Calculated properties

According to r2SCAN, orthorhombic perovskite scandium chromite has a magnetic moment of 0.0 μB per atom.

According to r²SCAN+rVV10, AlTiSe3 (space group P21/m) (remark: the magnetic order is undecided) has a magnetic moment of 0.2 μB per atom.

At the r2SCAN level, Mn2Al2O7 (space group P-1) shows a magnetic moment of 0.0 μB per atom.

According to r2SCAN, WAlSi2 (space group P42/mnm) has a magnetic moment of 0.0 μB per atom.

At the r²SCAN+rVV10 level, NiSnTe3 (space group C2/m) shows a magnetic moment of 0.0 μB per atom.

At the r²SCAN+rVV10 level, CuTiS2 (space group P21/m) shows a magnetic moment of 0.0 μB per atom.

At the r²SCAN+rVV10 level, MnSb2Se4 (space group R-3m) shows a magnetic moment of 0.0 μB per atom.

At the r2SCAN level, Ga8C (space group P63/mmc) shows a magnetic moment of 0.0 μB per atom.

At the r2SCAN level, CaMgMo2N4 (space group P21/m) shows a magnetic moment of 0.0 μB per atom.

At the r2SCAN level, Ti5MoC2N4 (space group R3m) shows a magnetic moment of 0.0 μB per atom.

At the r2SCAN level, BaVSe4 (space group P-1) shows a magnetic moment of 0.0 μB per atom.

According to r²SCAN+U, Mn3MoO6 (space group R-3) has a magnetic moment of 0.5 μB per atom.